Calculated properties

magnesium ferrite (MgFe2O4) (space group No. 141), uniaxial ε_[100] = -2.4%, ε_⊥ = 0 by HSE06 → net spin moment 0.00 μ_B/atom [measured: unstrained MgFe2O4 (spinel, Fd-3m): saturation moment per atom = 0.157 μB (0 K)]
RuIr2NbO8 (space group Cmm2) by PBE → net spin moment 0.05 μ_B/atom